CsKTe3 (Cmc21), (111) surface; r²SCAN; surface energy σ 0.16 J m-2
beta-Na2S2; diffusion Monte Carlo on cohesion (with LDA's fixed nodes); atomisation energy per atom calculated with diffusion QMC 3.06 eV per atom